{"compound": "AmRe3O12", "space_group": "P63/m", "method": "DFT (r2SCAN)", "electrons per atom (filled shells, O 2p)": 4.7, "band centre from the valence band top (filled shells, O 2p) [eV]": -3.80}